Simulation summary

| Compound | Symmetry | Method | Result |
|---|---|---|---|
| Li2VNbO6 | Fm-3m | rSCAN | cell volume per atom 11.2 Å³/atom |
| Li-Cu-Zn compound Li6CuZn | P-6m2 | r2SCAN meta-GGA | calculated electronic band gap 0.00 eV |